{"formula": "Si diffusion along the coincidence interface of Rh(111) with Ta-terminated WC-type TaN(0001)", "case": "16:13 coincidence cell, rotation angle 13.9°, TaN strained by 1.5% and 1.5%", "xc": "DFT (PBEsol)", "remark": "the same calculation in r2SCAN missed its lab check; an idealized interface; may depend on the cell's width; metastable, as the host can rebuild around the defect", "relative energy of the substitutional Si–vacancy pair on Rh sites, referenced to the most stable Si state there [eV]": 1.30}